First-principles data

When glassy AlSiON (20.6 at.% Al, 19.8 at.% Si, 37.5 at.% O and 22 at.% N) is calculated with r²SCAN+rVV10 (remark: a learned potential made the glass; this method failed its lab check; its conductivities tend to be low), the Allen-Feldman thermal conductivity (600 K) is 1.55 W/(m K).